When trigonal AgScSe2(10-12)/rhombohedral Ba2PCl(0001) is calculated with r2SCAN+rVV10, the work of separation is 0.45 J/m².

We ran r2SCAN+U on SmVO3 [P2_1/c] and found that its formation energy is -3.26 eV/atom.

We ran r2SCAN+U on a random alloy of MgV0.25Al1.75O4 [Fd-3m] and found that its formation energy is -3.25 eV/atom.

We ran r2SCAN shifted to the HSE06 gap on NaNbS2 [P6_3/mmc] and found that its direct absorption at 589 nm is 21 per μm.

We ran DFT (r2SCAN) on the 193Ir Mössbauer spectrum of La5Ir2Sn2 [Cmce] and found that its quadrupole splitting (Ir) is -5.61 mm/s, its field gradient Vzz (Ir) is -35.2 ×10²¹ V/m² and its field gradient's asymmetry (Ir) is 0.44.

We ran r2SCAN + spin-orbit coupling on Fe2Sc3B2N3 [I4/mmm] and found that its orbital moments (spins along c, Fe) is 0.036 μB and its orbital moments (spins along a, Fe) is 0.022 μB.

We ran r2SCAN + spin-orbit coupling on La2CoCu [P4/mmm] and found that its orbital moments (spins along a, La) is -0.011 μB.

We ran r2SCAN with HSE06 band edges on an O vacancy defect (v_O) in NdMoO4Br [P-1] (2i site at (0.18, 0.51, 0.46), under the growth conditions most favorable for the defect) and found that its formation energy with Fermi level at valence band top (charge +2) is -1.34 eV and its formation energy with Fermi level at valence band top (charge +1) is 0.23 eV.

When CB electrons in Y2Mo4O15 [P2_1/c] is calculated with r2SCAN + spin-orbit coupling, the highest power factor over relaxation time (600 K) is 3.0 ×10¹⁰ W/(m K² s) and the highest power factor over relaxation time (900 K) is 2.9 ×10¹⁰ W/(m K² s).

We ran DFT (r2SCAN) on the 189Os Mössbauer spectrum of Ra2AcOsO6 [Fm-3m] and found that its quadrupole coupling (Os) is 0.02 mm/s, its field gradient Vzz (Os) is 0.032 ×10²¹ V/m² and its field gradient's asymmetry (Os) is 0.00.

When the 197Au Mössbauer spectrum of C11H7AuIN [P-1] is calculated with r2SCAN+rVV10, the quadrupole splitting (Au) is -6.67 mm/s, the field gradient Vzz (Au) is -62.8 ×10²¹ V/m² and the field gradient's asymmetry (Au) is 0.05.

When the 193Ir Mössbauer spectrum of CaZrIr [P4/nmm] is calculated with DFT (r2SCAN), the quadrupole splitting (Ir) is -0.26 mm/s, the field gradient Vzz (Ir) is -1.66 ×10²¹ V/m² and the field gradient's asymmetry (Ir) is 0.00.

When Rh8AuB5 [C2/m] is calculated with DFT (r2SCAN), the field gradient Vzz (Au) is -3.62 ×10²¹ V/m², the field gradient's asymmetry (Au) is 0.19, the quadrupole coupling size (Au) is 47.8 MHz and the highest NQR line (Au) is 24.1 MHz.

When AlPSe3S [P1] is calculated with r2SCAN+rVV10, the rms displacement along one axis at 298 K (Al) is 0.106 Å, the rms displacement along one axis at 298 K (P) is 0.096 Å, the rms displacement along one axis at 298 K (Se) is 0.115 Å and the rms displacement along one axis at 298 K (S) is 0.115 Å.

When a vanadium-on-Bi antisite in tetragonal scheelite BiVO4 (growth conditions giving the lowest defect formation energy) is calculated with r2SCAN with HSE06 band edges, the formation energy with Fermi level in mid gap is 1.69 eV.

We ran r2SCAN+rVV10 on IrMoSe4 [P1] and found that its electrons per atom (filled shells, Ir 5d) is 7.6, its band centre from the valence band top (filled shells, Ir 5d) is -3.54 eV, its electrons per atom (filled shells, Mo 4d) is 5.1, its band centre from the valence band top (filled shells, Mo 4d) is -2.94 eV, its electrons per atom (filled shells, Se 4p) is 4.2 and its band centre from the valence band top (filled shells, Se 4p) is -3.50 eV.